Computed values

r2SCAN meta-GGA predicts that CsNaAs$_2$O$_6$ in P1 has a formation energy of -1.62 eV/atom.

r2SCAN meta-GGA predicts that PrMg$_5$Pt$_3$ in Amm2 (remark: 4f moments left out) has a magnetic moment of 0.00 μB per atom.